{"compound": "Pd₁₂ScY₃", "space_group": "P4/mmm, no. 123", "method": "r2SCAN meta-GGA", "nearest neighbours (Pd–Pd) [Å]": 2.80, "nearest neighbours (Sc–Pd) [Å]": 2.80, "nearest neighbours (Y–Pd) [Å]": 2.88}
{"compound": "C₄₄H₂₄N₄", "space_group": "P1̄, no. 2", "method": "r2SCAN+rVV10", "nearest neighbours (C–H) [Å]": 1.08, "nearest neighbours (C–N) [Å]": 1.16, "nearest neighbours (C–C) [Å]": 1.36}
{"compound": "C26H36N4O8Zn", "space_group": "P-1", "method": "r2SCAN+rVV10", "nearest neighbours (Zn–O) [Å]": 2.10}
{"compound": "Li₂Ni₃O₈Rh", "space_group": "C2/m, no. 12", "method": "r2SCAN+U", "nearest neighbours (Ni–O) [Å]": 1.87, "nearest neighbours (Li–O) [Å]": 1.90, "nearest neighbours (Rh–O) [Å]": 1.96}